First-principles data

a-Ga29S12Te59 | r²SCAN with HSE06's shift (remark: a learned potential made the glass; this method missed its lab check) | refractive index at a wavelength of 1550 nm 3.398